[r2SCAN+rVV10] SeTa in P21/m, no. 11: formation energy = -0.73 eV per atom
[DFT (r2SCAN)] CuRh4 in R-3m, no. 166: formation energy = 0.03 eV per atom
[r2SCAN+rVV10] BaN3NbSn in Pna21, no. 33: formation energy = -0.95 eV per atom
[r2SCAN+rVV10] AuO6SbZn2 in P-1, no. 2: formation energy = -1.23 eV per atom
[r2SCAN+U] NiPd2O3 in P42/mmc: formation energy = -0.73 eV per atom
[DFT (r2SCAN)] AlWO3 in R-3: formation energy = -2.43 eV per atom
[r2SCAN+rVV10] MnNbS2 in R3m, no. 160: formation energy = -0.98 eV per atom
[r2SCAN+rVV10] AgGeSb2 in P21/m: formation energy = 0.07 eV per atom
[r2SCAN+rVV10] (Te4)(S2O6) in P-1: formation energy = -0.82 eV per atom
[DFT (r2SCAN)] CdMgSi in P1, no. 1: formation energy = -0.04 eV per atom
[DFT (r2SCAN)] Mn8Si in P1, no. 1: formation energy = -0.05 eV per atom
[DFT (r2SCAN)] Cr6Ru in I4/mmm: formation energy = 0.07 eV per atom
[DFT (r2SCAN)] CuLa2O5Y in P21/m, no. 11: formation energy = -3.16 eV per atom
[r2SCAN+rVV10] Pt2S6SiTi in P63/mmc, no. 194: formation energy = -0.55 eV per atom
[r2SCAN+U] CrMoO6Ti in P42nm, no. 102: formation energy = -2.53 eV per atom
[r2SCAN+rVV10] B3O6Y in P1, no. 1: formation energy = -2.96 eV per atom
[r2SCAN+rVV10] AgHg2InTe4 in Pmn21, no. 31: formation energy = -0.24 eV per atom
[r2SCAN+U] Mg11O16V5 in P4/mmm, no. 123: formation energy = -2.75 eV per atom
[DFT (r2SCAN)] MnNiSi2 in P21, no. 4: formation energy = -0.39 eV per atom
[DFT (r2SCAN)] Nb2C in P-3m1, no spin: formation energy = -0.58 eV per atom [experimental value: Nb2C (β): formation enthalpy -195 kJ/mol (298.15 K)]
[r2SCAN+rVV10] Al3BiTe6 in P63/mcm, no. 193: formation energy = -0.30 eV per atom
[r2SCAN+U+rVV10] Bi2Co2Ga2O9 in Pbam, no. 55, spin-paired calculation: formation energy = -1.59 eV per atom
[DFT (r2SCAN)] LaPtAl in P-6m2: formation energy = -1.03 eV per atom
[r2SCAN+rVV10] IrRuSe4 in Pnma, no. 62: formation energy = -0.43 eV per atom
[DFT (r2SCAN)] BCo7 in Im-3m, no. 229: formation energy = 0.13 eV per atom
[DFT (r2SCAN)] Fe2NbRh3 in P4/mmm, no. 123: formation energy = -0.35 eV per atom
[r2SCAN+rVV10] orthorhombic PW: formation energy = -0.41 eV per atom
[DFT (r2SCAN)] Hf4Mg4N11V3 in C2/m, no. 12: formation energy = -1.52 eV per atom
[DFT (r2SCAN)] ScGa3O6 in P21/m: formation energy = -2.52 eV per atom
[DFT (r2SCAN)] Cu2RuO3 in P-1: formation energy = -0.78 eV per atom
[DFT (r2SCAN)] Li22Cu4O13 in C2/m: formation energy = -1.75 eV per atom
[r2SCAN+U] Fe2IrMnO6 in R32, no. 155: formation energy = -1.49 eV per atom